According to HSE06, the Cl(C)–Ti(Si) center in 4H-SiC (4H polytype, charge +2, spin 1/2, on the quasi-cubic site of C and the quasi-cubic site of Si, about Cs symmetry, nucleus: Si with 4 C at 1.82 to 1.91 Å, 3.23 Å from the atom with the most spin, mean of 2 alike) (remark: the isotropic part lacks core polarization) has an isotropic ²⁹Si hyperfine coupling a of -9.52 MHz and an axial ²⁹Si hyperfine coupling b (A∥ = a + 2b) of -0.87 MHz.

At the DD-PBE0 on HSE06 geometries level, the Au(Si)–Ge(Si) center in diamond cubic Si (charge +1, spin 1, about Cs symmetry, nucleus: Si with 4 Si at 2.35 to 2.36 Å, 5.87 Å from the atom with the most spin) (remark: the ground state is unsure; the isotropic part lacks core polarization) shows an isotropic ²⁹Si hyperfine coupling a of -6.47 MHz and an axial ²⁹Si hyperfine coupling b (A∥ = a + 2b) of -1.88 MHz.